PtNiAl3 (P3m1, #156) by TPSS -> density of states within about 0.4 eV of the Fermi energy 0.237 states/eV per atom
strontium hexafluorogermanate(11-20) (R-3m, #166), 3.6 Å thick film by DFT (PBEsol) -> ionization potential 9.1 eV